According to PBEsol, FeCo2Ni (P4mm) has a C12 of 63.89 GPa, a C13 of 180.5 GPa, a C33 of 327.5 GPa, a C44 of 146.7 GPa, a largest local spin magnetic moment μ_spin of 2.510 μ_B and a Voigt-Reuss-Hill Poisson ratio ν_VRH of 0.293. According to PBEsol, FePt2Ga (I4/mmm) has a C12 of 203.6 GPa, a C13 of 168.8 GPa, a C33 of 300.8 GPa, a C44 of 76.40 GPa, a largest local spin magnetic moment μ_spin of 2.954 μ_B and a Voigt-Reuss-Hill Poisson ratio ν_VRH of 0.353. According to PBEsol, FePd2Au (P4/mmm) has a C12 of 120.2 GPa, a C13 of 163.1 GPa, a C33 of 240.8 GPa, a C44 of 81.23 GPa, a largest local spin magnetic moment μ_spin of 3.075 μ_B and a Voigt-Reuss-Hill Poisson ratio ν_VRH of 0.355. According to PBEsol, HfNbMn2 (P4/mmm) has a C12 of 113.8 GPa, a C13 of 116.2 GPa, a C33 of 373.2 GPa, a C44 of 58.47 GPa, a largest local spin magnetic moment μ_spin of 0.320 μ_B and a Voigt-Reuss-Hill Poisson ratio ν_VRH of 0.323.